With r2SCAN+D3(BJ), we obtain for C3H9ClSi (#11) a mean electron mass of 0.54 m_e.
With HSE06 hybrid DFT, we obtain for CdTiN2 (#156) (on the lattice of ZnTiN2) (remark: doubtful) a mean electron mass of 0.79 m_e.
With DFT (PBEsol), we obtain for Y2Si2O7 (Fd-3m) (+1% uniaxial strain along [110], other dimensions held) (remark: doubtful) a mean electron mass of 1.25 m_e.
With r2SCAN meta-GGA, we obtain for InScB2N4 (P3m1) a mean electron mass of 0.42 m_e.
Calculations on SbGaF6 (#148) with DFT (PBEsol) (remark: doubtful) yield a mean electron mass of 0.75 m_e.
Calculations on Be2Zn3S5 (#160) (at 10 GPa) with r2SCAN meta-GGA yield a mean electron mass of 0.40 m_e.
With rVV10, we obtain for C8H8BrNO2 (#4) (+4.5% shear strain between [100] and [010]) (remark: doubtful: the cell isn't fully relaxed) a mean electron mass of 5.43 m_e.
Calculations on Hf2Sn3S4Se6 (#156) (+1.5% biaxial strain in the (0001) plane, other dimensions held) with rev-vdW-DF2 yield a mean electron mass of 0.57 m_e.
With r2SCAN meta-GGA, we obtain for N-niobium pentoxide (-3.6% biaxial strain in the (001) plane) (remark: doubtful: the cell isn't fully relaxed) a mean electron mass of 0.89 m_e. Experimentally, Nb2O5 (α) has an electron mass of 4 m_e (oxygen-deficient, n-type, Seebeck effect).
With DFT (PBEsol), we obtain for aluminum arsenide a mean electron mass of 0.31 m_e. Measurements on it find an electron mass of 0.71 m_e (density-of-states, X minimum).
With DFT (PBEsol), we obtain for Zn5HgSe3Te3 (#156) (at 1 GPa) a mean electron mass of 0.06 m_e.
With DFT (PBEsol), we obtain for pyrite-type SiN2 (+2.4% biaxial strain in the (001) plane, other dimensions held) a mean electron mass of 0.60 m_e.
With DFT (PBEsol), we obtain for Mg6SnSSe6 (#160) a mean electron mass of 0.28 m_e.
Calculations on BaSrY2O5 (#2) (P-1 order with 100% unlike pairs) with DFT (PBEsol) yield a mean electron mass of 0.72 m_e.
Calculations on Li2MgSiS4 (#82) (-2% biaxial strain in the (001) plane) with DFT (PBEsol) yield a mean electron mass of 0.50 m_e.
With HSE06 hybrid DFT, we obtain for B2PAs (#122) (+1.6% uniaxial strain along [001], other dimensions held) a mean electron mass of 0.29 m_e.
Calculations on Ag2HgSiSe4 (#31) with r2SCAN meta-GGA yield a mean electron mass of 0.09 m_e.
With r2SCAN meta-GGA, we obtain for Cd7BeS6Se2 (#156) (+2% biaxial strain in the (11-20) plane) a mean electron mass of 0.16 m_e.
With AK13, we obtain for Mg4ZnS5 (#160) (-0.75% uniaxial strain along [11-20]) a mean electron mass of 0.45 m_e.
Calculations on KTlBr2 (R-3m) with DFT-LDA yield a mean electron mass of 0.37 m_e.
Calculations on Mg5SSeTe3 (#160) with r2SCAN meta-GGA yield a mean electron mass of 0.24 m_e.
Calculations on CaMgTi4O10 (#38) (-0.5% uniaxial strain along [001]) with r2SCAN+D3(BJ) (remark: doubtful) yield a mean electron mass of 1.33 m_e.
With r2SCAN meta-GGA, we obtain for K2SrCd2Te4 (C2/m) (-2.4% biaxial strain in the (010) plane) (remark: doubtful) a mean electron mass of 0.26 m_e.
Calculations on SrAgAsS4 (#82) with DFT (PBEsol) (remark: doubtful: it relaxed to a cell whose proportions differ from the given one's by over 8%) yield a mean electron mass of 0.52 m_e.
With mBJ, we obtain for BaSrCa2P2O (#107) a mean electron mass of 0.36 m_e.
With DFT (PBEsol), we obtain for Pb2SnS3 (#38) a mean electron mass of 0.25 m_e.
Calculations on β′-molybdenum trioxide (#14) with SOGGA11 (remark: doubtful) yield a mean electron mass of 0.45 m_e.
With mTASK, we obtain for zinc blende cadmium sulfide (#216) (+1% uniaxial strain along [110]) a mean electron mass of 0.22 m_e. Measurements on unstrained CdS (P63mc) find an electron mass of 0.2 m_e (300 K).
With TASK, we obtain for helium (#229) (at 2 GPa) a mean electron mass of 0.96 m_e.
With r2SCAN meta-GGA, we obtain for Ca2Sc3GaB4O14 (#146) a mean electron mass of 0.62 m_e.
With GAM, we obtain for nitrous oxide (#62) (at 8 GPa) (remark: doubtful) a mean electron mass of 1.90 m_e.
With r2SCAN+D3(BJ), we obtain for Sn2SSe3 (#8) a mean electron mass of 0.55 m_e.